Calculated properties

r2SCAN ΔSCF on r2SCAN+rVV10 geometries gives a surface O atom (bonded to Si, and to Zr of the adsorbate; 0.4 Å below the adsorbate-free surface's top heavy atom) beside reacted Zr(NEtMe)4 (turned into C12H34N4Zr (with H2 from the slab, on O)) on am-SiO2 with a surface OH concentration of 4.1 per nm² (coverage 0.69 per nm²) (remark: its lab check passed, but had no case like this; one small patch, and a learned potential made the glass; the surface is metastable, as it has a lower form; other products may be lower) a core-level O 1s binding energy (from the vacuum level of the adsorbate-free surface, calibrated to one measured line) of 536.85 eV, a core-level O 1s binding-energy shift (relative to the substrate's own line) of -1.36 eV, an initial-state part of the O 1s shift (relative to the substrate's own line) of -0.53 eV and a final-state (screening) part of the O 1s shift (relative to the substrate's own line) of -0.83 eV.

HSE06 ΔSCF on r2SCAN+rVV10 geometries gives a surface O atom (bonded to H and Hf, and to C of the adsorbate; donating an H bond to O; 0.3 Å below the adsorbate-free surface's top heavy atom) beside intact adsorbed acetone on am-HfO2 with a surface OH concentration of 6.7 per nm² (coverage 0.84 per nm²) (remark: its lab check passed, but had no case like this; one small patch, and a learned potential made the glass; a bond of the surface opens) a core-level O 1s binding energy (from the vacuum level of the adsorbate-free surface, calibrated to one measured line) of 537.50 eV and a core-level O 1s binding-energy shift (relative to the substrate's own line) of 3.15 eV.

HSE06 ΔSCF on r2SCAN+rVV10 geometries predicts that a surface O atom (bonded to H and 2 Al; donating an H bond to O; 2.5 Å below the adsorbate-free surface's top heavy atom) beside intact adsorbed BCl3 on am-Al2O3 with a surface OH concentration of 7.2 per nm² (coverage 0.90 per nm²) (remark: its lab check passed, but had no case like this; one small patch, and a learned potential made the glass; the surface is metastable, as it has a lower form; a bond of the surface opens) has a core-level O 1s binding energy (from the vacuum level of the adsorbate-free surface, calibrated to one measured line) of 538.09 eV and a core-level O 1s binding-energy shift (relative to the substrate's own line) of 2.10 eV.